When the reaction N-H* + Si2H6 → N-SiH2(SiH3)* + H2 on a-Si3N4 slab terminated by NH2 (4.3 nm⁻²) and NH (4.3 nm⁻²) (cell footprint 1.16 nm², gas pressure set to 10 Pa) is calculated with transition-state theory on optB88-vdW//r2SCAN+rVV10 (remark: r2SCAN+rVV10 missed its lab check on sticking probabilities; a lower path may exist; its edge-sharing tetrahedra may be unusually reactive; one patch of a glass that a learned potential made; the slab has a lower form), the log10 of the net rate per site in s⁻¹ at 150 °C, ignoring competing reactions is -9.8, the log10 of the net rate per site in s⁻¹ at 250 °C, ignoring competing reactions is -7.9, the log10 of the net rate per site in s⁻¹ at 350 °C, ignoring competing reactions is -6.7 and the log10 of the net rate per site in s⁻¹ at 450 °C, ignoring competing reactions is -5.7. When a Ga atom (bonded to 4 N at 1.89 to 2.20 Å; 2.0 Å from the defect's centre; 3.2 Å into the GaN from the interface at the N face (000-1) of GaN) at interstitial H (charge +1; 5.2 Å into the GaN from the interface at the N face (000-1) of GaN) in a stack of SiO2/GaN (polar faces) is calculated with HSE06 ΔSCF (remark: atoms' shifts narrowly missed their lab check; one small model of the interface), the change in the same atom's Ga 2p binding energy on introducing the defect is 1.04 eV. When atomic N on bare m-HfO2 (-111) (adsorbate density 0.76 nm^-2) is calculated with HSE06-D3//r2SCAN+rVV10 (remark: not checked against measurements; a bond of the surface opens), the adsorption energy (negative if bound) is -2.05 eV and the adsorption energy using one-half the total energy of free N2 as the zero is 2.86 eV. We ran transition-state theory on r2SCAN+rVV10 (no better than guessing on published processes) on the initial uptake of tricarbonyl(trimethylenemethane)ruthenium after the inhibitor 1-hexyne (100 Pa; a full layer wherever it stays) on bare Ru(0001) versus methylated amorphous SiO2 (a model of SiOCH), with 2.8 Si-CH3 and 1.4 OH per nm² (precursor at 10 Pa) (remark: this method missed its lab check on sticking probabilities; first steps on ideal surfaces, not a film's selectivity; one patch of a glass that a learned potential made; the slab may have a lower form; this approach missed its lab check on selectivity; uptake on Ru(0001) may be too low; uptake on SiOCH may be too low) and found that its log10(R_Ru(0001)/R_SiOCH) for uptake at 150 °C is -85.3. When orthorhombic PdSi (at the r2SCAN equilibrium geometry, lattice constants ordered b < a < c) is calculated with LAK + Boltzmann transport with a constant mean free path (remark: the same calculation in r2SCAN missed its lab check), the effective carrier density derived from the magnitude of the averaged Hall coefficient at 295 K is 6.37 ×10²² cm⁻³ and the Hall mobility at 295 K divided by the mean free path in nm is 0.717 cm²/Vs. When SiFI2 adsorbed on Si-terminated NiSi2(111) is calculated with rev-vdW-DF2 (remark: this method missed its lab check), the formation energy referenced to gas-phase HF, SiH4, HI and H2 is -3.61 eV. We ran B2GP-PLYP-D3(BJ)//ωB97X-D3(BJ) on the gas-phase dissociation GaMe2(SiH3) → GaMe2 + SiH3 (remark: not checked against measurements) and found that its bond dissociation energy D_0 is 2.94 eV. When an adlayer of atomic I on Al-terminated NiAl(100) (1.0 nm² cell) is calculated with optB88-vdW//rev-vdW-DF2 (remark: not checked against measurements), the E_form per adsorbate (mean, 7.0 nm⁻², I2(g) reference) is -2.05 eV, the E_form per adsorbate (mean, 8.0 nm⁻², I2(g) reference) is -1.78 eV and the E_form per adsorbate (mean, 9.0 nm⁻², I2(g) reference) is -1.54 eV. We ran r2SCAN on a Zn atom (bonded to 4 O; 2.34 Å from the defect) at interstitial H (charge +1; as a hydroxyl; nearest metals Zn at 2.3 Å, In at 2.5 Å, Zn at 2.6 Å, Ga at 2.6 Å and Zn at 2.8 Å) in amorphous InGaZnO4 (remark: not checked against measurements; a learned potential made the glass; without the cell's charged background, about 0.2 eV higher per unit of positive charge; with the core hole its sign may differ) and found that its initial-state contribution to the Zn 1s binding energy shift from the average over Zn atoms in the defect-free film is 0.32 eV and its initial-state Zn 1s core-level binding energy shift relative to the same atom in the defect-free structure is 0.22 eV. We ran DD-RSH-CAM on substitutional silicon on the tungsten site in tungstenite (S2W) [P6_3/mmc] and found that its acceptor ionization energy (0/-) is 0.38 eV, its E_c − ε(0/-) is 1.23 eV, its ε(-/2-) − E_v is 0.86 eV and its E_c − ε(-/2-) is 0.76 eV. We ran r2SCAN-D4/SMD//B3LYP-D4 on the oxidative reaction between the ClO⁻ ion and the Si–H bond of SiH(SiH3)2–H (a molecular model of silicon) in aqueous medium (with 3 extra water molecules treated explicitly, 1 mol L⁻¹ etchant, oxidation via a multistep mechanism) (remark: this method missed its lab check) and found that its Δ‡G at 25 °C (greatest increase from the reactants or any preceding local minimum) is 51.4 kJ/mol and its base-10 logarithm of the per-bond Eyring rate in s⁻¹ at 25 °C and an etchant concentration of 1 mol L⁻¹ is 3.8. When the reaction BuSH → SBu* + H* (by S-H scission, opening one of the surface's Si-O bonds; BuSH = butanethiol) on α-cristobalite SiO2(101) with 4.9 Cl per nm² (1.63 nm² cell, gas at 10 Pa) is calculated with transition-state theory on HSE06-D3(BJ)//r2SCAN+rVV10 (remark: r2SCAN+rVV10 missed its lab check on sticking probabilities; a lower path may exist; the product can fall back, so it assumes a further step that takes 1 s; with estimated vibrations), the log10 of the net rate per site in s⁻¹ at 150 °C, ignoring competing reactions is -25.7, the log10 of the net rate per site in s⁻¹ at 250 °C, ignoring competing reactions is -23.5, the log10 of the net rate per site in s⁻¹ at 350 °C, ignoring competing reactions is -22.0 and the log10 of the net rate per site in s⁻¹ at 450 °C, ignoring competing reactions is -21.0. When rutile TiO2 with 1 Ge for Ti in 8 formula units ((110) film clamped to the lattice of RuO2, space group Cm, the ideal rutile cell's axes a ≤ b) is calculated with PBEsol on r2SCAN+rVV10 geometries (remark: not checked against measurements; for one orientation of the dopants), the a-axis Born effective charge averaged over the O atoms is -3.01 e, the mean O BEC along b is -3.01 e and the Born effective charge along c averaged over all O ions is -3.43 e. We ran rev-vdW-DF2 on dissociation of adsorbed SiF2I into SiFI* and F* on Si-terminated C54 TiSi2(111) (remark: this method missed its lab check) and found that its activation energy (E_a) relative to the adsorbed reactant state is 0.50 eV. When the etch step (*Si)GeCl3 → *SiCl + GeCl2(g) (GeCl2 leaving) on slab of Si(111) whose top-layer atoms are each capped with one H (1.15 nm² surface cell) is calculated with rev-vdW-DF2//r2SCAN+rVV10 (remark: r2SCAN+rVV10 missed its lab check on desorption), the rxn energy (to sep. products) is 0.55 eV and the energy required to desorb the volatile reaction product is 0.34 eV. When an isolated system of one neutral zinc atom and one neutral tungsten atom (lowest-lying electronic state obtained) is calculated with scalar-relativistic r2SCAN, the highest occupied molecular orbital (HOMO) energy at r = 0.8 Å is -4.21 eV, the highest occupied molecular orbital (HOMO) energy at r = 0.9 Å is -3.86 eV, the highest occupied molecular orbital (HOMO) energy at r = 1 Å is -4.02 eV, the highest occupied molecular orbital (HOMO) energy at r = 1.1 Å is -4.34 eV, the highest occupied molecular orbital (HOMO) energy at r = 1.2 Å is -4.29 eV and the highest occupied molecular orbital (HOMO) energy at r = 1.3 Å is -4.60 eV. We ran r2SCAN on SnO2 (P42/mnm) with H on 2.08% of the O sites (1.1×10²¹ cm⁻³) (periodic array of neutral dopants, at the undoped r2SCAN lattice) (remark: not checked against measurements) and found that its change in Fermi level penetration into the conduction band caused by the spin–orbit interaction (undoped host, rigid-band model, matched electron concentration) is -0.001 eV. When an inhibitor layer of acetylacetone (enol) (bound by Hacac → C5H7O2* + ½ H2) on bare TiN(100) (1.78 nm² cell, 0.6 molecules per nm²) is calculated with r2SCAN+rVV10 (remark: its electronic state is in doubt), the vacuum level relative to the Fermi level, E_vac − E_F is 2.72 eV. We ran RPBE ΔSCF on r2SCAN+rVV10 geometries on a C atom (bonded to 3 H and C; one of 6 alike) of gaseous triisopropoxoaluminium (Al(OiPr)3) (isolated molecule) (remark: its lab check passed, but lacked some of these elements) and found that its C 1s CEBE (vs. vacuum, calibrated to one measured line) is 290.23 eV and its C 1s chemical shift referenced to the carbon atom bonded to 4 H in the free CH4 molecule is -0.61 eV. When gaseous CuF(NH2) (name: amidofluorocopper) is calculated with ωB97M-V//ωB97X-D3(BJ), the proportion of Cu 3d character in the extra electron's orbital in the optimised anion structure is 50 %, the proportion of N 2p character in the extra electron's orbital in the optimised anion structure is 35 %, the proportion of Cu 4s character in the extra electron's orbital in the optimised anion structure is 8 % and the r.m.s. radius of the attached electron's orbital in the geometry-optimised anion is 1.4 Å. We ran ωB97M-V//ωB97X-D3(BJ) on the gas-phase dissociation RhCp(CO)2⁺ → Rh(CO)2 + Cp⁺ (remark: not checked against measurements) and found that its E_diss at 0 K is 4.77 eV. When wurtzite AlN doped with Zr (18.8% of cation sites), charge-compensated by cation vacancies (6.25% of cation sites) (zero pressure, one Al36Zr9N48 SQS) is calculated with PBEsol, the longitudinal bulk acoustic wave velocity along the c axis, open circuit is 8.25 km/s. We ran r2SCAN on the fluorine–vacancy complex (F_O–V_La) in hexagonal La2O3 (-2 charge state, on the oxygen site with 4 lanthanum neighbors between 2.37 and 2.45 Å) (remark: such values missed their lab check) and found that its initial-state O 1s core-level binding energy shift relative to the pristine crystal for an atom 4.1 Å from the defect center is -0.17 eV and its initial-state O 1s core-level binding energy shift relative to the pristine crystal for an atom 4.2 Å from the defect center is -0.49 eV. When parkerite-type Bi2Ni3S2 (r2SCAN-optimized geometry, lattice parameters a > b > c) is calculated with r2SCAN+SOC + Boltzmann transport with a constant relaxation time (remark: the same calculation in r2SCAN missed its lab check on Hall coefficients for a constant mean free path), the ordinary Hall effect (OHE) coefficient averaged over orientations at 295 K (weak field, negative for electrons) is -0.767 ×10⁻¹⁰ m³/C. When a C atom (bonded to N and 2 C; C-N 1.37 Å, C-C 1.40 to 1.41 Å) of intact adsorbed benzotriazole on clean Cu(111) (1.14 nm⁻² coverage) is calculated with PBEsol ΔSCF on r2SCAN+rVV10 geometries (remark: its lab check passed, but had no case like this), the C 1s binding energy (referenced to the Fermi level, calibrated to one measured line) is 285.82 eV. We ran RPBE on Ni substituting for Al at the coincidence interface of NiAl(110) with bcc Ta(110) (one antisite atom per 0.70 nm², matched at 2:3 surface cells, rotated by 0°, Ta strained by 0.1% and 0.1%) (remark: not checked against measurements; an idealized interface, with no sites tried inside the Ta) and found that its ΔE_seg for the lowest-energy segregation site, bulk NiAl substitutional reference (negative = attractive) is -0.28 eV. We ran scalar-relativistic r2SCAN on an isolated system of one neutral lithium atom and one neutral antimony atom (lowest-lying electronic state obtained) and found that its highest occupied molecular orbital (HOMO) energy at r = 1.4 Å is -5.22 eV, its highest occupied molecular orbital (HOMO) energy at r = 1.5 Å is -5.08 eV, its highest occupied molecular orbital (HOMO) energy at r = 1.6 Å is -4.51 eV, its highest occupied molecular orbital (HOMO) energy at r = 1.8 Å is -4.19 eV, its highest occupied molecular orbital (HOMO) energy at r = 2 Å is -4.00 eV and its highest occupied molecular orbital (HOMO) energy at r = 2.2 Å is -4.06 eV. When the reaction Ga(C2H5)3(g) → Ga(C2H5)2* + C2H5* (dissociative adsorption; Ga(C2H5)2 goes to the P atom and C2H5 to the In atom) at the two atoms of one dimer (bare In and bare P) on clean InP(001) with the (2×4) mixed-dimer reconstruction (2.77 nm² surface cell) is calculated with r2SCAN+rVV10, the ZPE contribution to the surface reaction barrier E_a, referenced to the adsorbed reactant is -0.01 eV, the ZPE correction to the transition state energy, referenced to the separated reactants is -0.01 eV, the zero-point energy correction to the adsorption energy before reaction is 0.00 eV and the zero-point vibrational contribution to the energy of reaction, with the separated reactants as the zero of energy and the product as the final state is 0.01 eV. When an O atom (bonded to 3 In at 2.06 to 2.19 Å) in amorphous oxide with a metal composition of In:Ga:Zn = 3:1:1 (quenched sample no. 2, free of defects) is calculated with HSE06 on r2SCAN geometries (remark: such values missed their lab check; a learned potential made the glass), the oxygen-17 quadrupolar coupling C_Q is 5.55 MHz. We ran r2SCAN+rVV10 on a slab model of the monoclinic ZrO2 (011) surface (P21/c, free-standing, 8 cation layers) (each face losing 1 O per 38 Å² and gaining 2 F for every O lost) (remark: not checked against measurements; the k-mesh can miss a band edge) and found that its average ionization potential of the two surfaces is 8.20 eV, its E_ea averaged over the two sides is 3.95 eV and its computed VBM–CBM gap (counting any surface states) is 4.25 eV. When an interstitial oxygen atom in 3C-CSi (using elemental reference phases for the atomic chemical potentials) is calculated with rev-vdW-DF2 with HSE06 band edges (remark: a lower state may be missing; not checked against measurements), the formation energy with the Fermi level at midgap is 1.17 eV and the lowest-formation-energy charge state at midgap is 0.00 e. We ran r2SCAN+rVV10 on a slab model of the monoclinic Hf0.5Zr0.5O2 (-111) surface (P21/c, free-standing, 6 cation layers) (Hf and Zr in alternate planes, bare, doped with 2 La for Hf and 1 O vacancy per 44 Å² cell, dopants in the second cation layer) (remark: this method missed its lab check; includes a move of the O vacancy to the surface) and found that its energy change on moving La from the middle of the film to the given site (negative if favorable) is -0.357 eV per La.